r2SCAN+SOC predicts that the (11-20) surface of VMoC (P3m1) (7.4 Å film) (remark: doubtful: it includes the strain energy of another functional's geometry) has a surface energy of 3.50 J m⁻².

DFT-PBEsol gives a (11$\bar{2}$0) slab of strontium nickel copper silicide (SrNiCuSi) (#187) (4.0 Å thick) a surface energy of 1.26 J m⁻².

HISS predicts that a (110) slab of cesium antimonide (Cs$_{2}$Sb) (#62) (8.8 Å thick) (remark: doubtful: it includes the strain energy of another functional's geometry) has a surface energy of 0.23 J m⁻².

hybrid DFT (HSE06) predicts that the (110) surface of MnCoPtGa (F-43m) (8.4 Å film) (remark: doubtful: it includes the strain energy of another functional's geometry) has a surface energy of 1.66 J m⁻².

MS-B86bl predicts that a (100) slab of hafnium molybdenum nitride (HfMoN) (#129) (9.5 Å thick) (remark: doubtful: it includes the strain energy of another functional's geometry) has a surface energy of 3.06 J m⁻².

hybrid DFT (HSE06) predicts that a (010) slab of scandium tungsten oxide (ScWO$_{4}$) (#65) (3.5 Å thick) (remark: doubtful: it includes the strain energy of another functional's geometry) has a surface energy of 0.94 J m⁻².

DFT (r2SCAN) predicts that a (001) slab of calcium lanthanum telluride (CaLa$_{4}$Te$_{5}$) (#139) (16.0 Å thick) has a surface energy of 0.41 J m⁻².

TM gives a (11$\bar{2}$0) slab of sodium yttrium thallium chloride (NaYTl$_{2}$Cl$_{6}$) (#148) (11.3 Å thick) (remark: doubtful: it includes the strain energy of another functional's geometry) a surface energy of 0.33 J m⁻².